First-principles data

YTiRuO6 (Pmn21) | r²SCAN | compression modulus 194 GPa
potassium triiodomercurate (Pna21) | r2SCAN+rVV10 | compression modulus 12 GPa
YWB4 (Pbam) | r²SCAN | compression modulus 228 GPa
Ca3MgTe4 (Pm-3m) | r2SCAN+rVV10 | compression modulus 43 GPa
MgV2N3 (P63/mcm) | r²SCAN | compression modulus 265 GPa
gallium vanadate (Cc) | r²SCAN | compression modulus 17 GPa
Li4La3Pt4 (Immm) | r²SCAN | compression modulus 66 GPa
AgZnScTe3 (R3m) | r²SCAN | compression modulus 50 GPa
MgCoMo4O8 (F-43m) | r²SCAN | compression modulus 227 GPa
BaPdP2O7 (Pnma) | r2SCAN+rVV10 | compression modulus 39 GPa
ScTi13N16 (P4/mmm) | r²SCAN | compression modulus 265 GPa
NaBiP2Se6 (P21) | r²SCAN | compression modulus 21 GPa
Ta4V5Cr3 (P-6m2) | r²SCAN | compression modulus 227 GPa
Ca2AgBi (Fm-3m) | r2SCAN+rVV10 | compression modulus 42 GPa
CaTa2Si4O14 (Pmc21) | r²SCAN | compression modulus 79 GPa
La3YO6 (R-3) | r²SCAN | compression modulus 125 GPa
CsBi3Ge2As6O24 (P-3) | r²SCAN | compression modulus 117 GPa
Ba2MoO5 (Pna21) | r²SCAN | compression modulus 68 GPa
Hf3ZrO8 (P1) | r²SCAN | compression modulus 201 GPa
Na2CaNb3N6 (C2/m) | PBEsol | compression modulus 169 GPa
Na2VHO2 (C2/m) | r2SCAN+U | compression modulus 84 GPa
cubic RbNiF3 (Pm-3m) | r2SCAN+U | compression modulus 85 GPa
KNaS (Pnma) | r²SCAN | compression modulus 27 GPa
molybdenum trioxide (Ama2) | r2SCAN+rVV10 | compression modulus 63 GPa
MgCd (P-6m2), without spin polarization | r²SCAN | compression modulus 49 GPa
CrRu3B8 (P-6m2) | PBEsol | compression modulus 309 GPa
LiGa2SnSb (P-4m2) | r²SCAN | compression modulus 48 GPa
Zr4N3Cl2 (P-3m1) | r2SCAN+D4 | compression modulus 70 GPa
Mg6Pd3Sn (P-3m1) | r²SCAN | compression modulus 66 GPa
Sc8Co7Rh (Pm-3m) | r²SCAN | compression modulus 105 GPa
Ra3Bi4O12 (P4/mmm) | r²SCAN | compression modulus 117 GPa
RaPo (Fm-3m) | r²SCAN | compression modulus 26 GPa